Calculated properties

PBEsol predicts that Ga substituting for Sb in Nb6BiSb [Pm-3] (1 in 4) (remark: doubtful) has a N(E) within ~0.4 eV of E_F of 0.691 states/eV per atom.